We ran r²SCAN on Ti3SnO8 in R-3 (remark: doubtful: it includes the strain energy of another functional's geometry) and found that its mixing enthalpy with respect to Pa-3 SnO2 and Pa-3 TiO2 is 4.800 meV per atom.

When TiSnO4 in P21/c is calculated with LDA (remark: doubtful: it includes the strain energy of another functional's geometry), the mixing enthalpy with respect to Pa-3 SnO2 and Pa-3 TiO2 is 5.572 meV per atom.

When TiSn3O8 in R-3 is calculated with GGA-PBEsol (remark: doubtful: the cell and its end members may not have kept one structure), the mixing enthalpy with respect to Pa-3 SnO2 and Pa-3 TiO2 is 5.330 meV per atom.